When Ni substituting for Al at the Σ9 (221)[1-10] symmetric tilt grain boundary in CsCl-type NiAl (1.35 solute atoms per nm²) is calculated with RPBE (remark: not checked against measurements; a lower structure may exist), the E_seg at the most stable site vs. the same site type in bulk NiAl (negative if bound) is -0.25 eV.